Formula	Symmetry	System	Method	Result
Ca2SrTe3(001) slab	Immm, orthorhombic	t_film = 6.8 Å	LDA	electron affinity (EA) 3.49 eV
AgCoLa2(010) slab	P21/m, monoclinic	t_film = 8.9 Å	PBEsol	WF 2.74 eV